DFT results

Formula	Symmetry	Case	Functional	ΔEf [eV atom⁻¹]
monoclinic Al2Mg13O16	C2/m, no. 12	-	r²SCAN	-2.95
trigonal As6KSi18	P-31m, no. 162	-	r²SCAN	-0.09
tetragonal B4Co4La6LiNaZn2	P4mm, no. 99	spin-paired calculation	r²SCAN+rVV10	-0.29
triclinic Ba7HgO28Sr6	P-1, no. 2	-	r²SCAN	-1.92
trigonal As2C8Ti9	P-3m1, no. 164	-	r²SCAN	-0.91
rhombohedral S2TlY	R-3m, no. 166	-	HSE06+D3	-1.71
Mn3Zn2N	P4132	-	r²SCAN	-0.29
tetragonal Nb3O10V	P-4, no. 81	-	r²SCAN	-2.77
Cs3TiS3	C2/m	-	r²SCAN	-1.52
HfGe2O6	P-31m	-	r²SCAN	-2.46
rhombohedral Ca4CdS5	R-3m, no. 166	-	r²SCAN	-2.11
SrCa2Ni3	C2/m	-	r²SCAN+rVV10	-0.06
tetragonal PaTa	P4/nmm, no. 129	-	r²SCAN	0.10
orthorhombic Ge3Sc	Cmcm, no. 63	-	PBEsol	-0.48
rhombohedral Ba4Te3	R-3m, no. 166	-	r²SCAN+rVV10	-1.77
BaLa2Rh	R3m	-	r²SCAN	-0.44
monoclinic Al7FMnNb8O31	Pm, no. 6	-	r²SCAN	-3.03
triclinic ILaMn3O24Se7	P1, no. 1	-	HSE06	-1.08
orthorhombic B4ScW2	Immm, no. 71	-	r²SCAN	-0.66
monoclinic CoSeO3·H2O	P21/c, no. 14	-	r²SCAN+U+rVV10	-1.09
tetragonal N4Zr3	I4/mmm, no. 139	-	r²SCAN	-1.57
CsTi3W6Si18N36	P-6m2	-	r²SCAN	-1.15
rhombohedral Al6MgO16TiZn4	R-3m, no. 166	-	r²SCAN	-2.85
trigonal Hf2N3Sr	P-3m1, no. 164	-	r²SCAN	-1.72
monoclinic Al6CsKMg8N16Si2Sr2	P2/m, no. 10	-	r²SCAN	-1.18
orthorhombic O4ScV	Cmcm, no. 63	-	r²SCAN	-3.12
tetragonal O4SbSc	I41md, no. 109	-	r²SCAN+rVV10	-2.60
rhombohedral Ba2Rb2S2Se	R-3m, no. 166	-	HSE06	-1.72
monoclinic As3Pt10Te17	Cm, no. 8	-	r²SCAN	-0.41
triclinic Cr5O28Re2Sc4	P1, no. 1	-	r²SCAN+rVV10	-2.30
orthorhombic C2Hf8N8Sr	Cmcm, no. 63	-	r²SCAN	-1.73
LiMg2InO4	P4/mmm	-	r²SCAN+rVV10	-2.44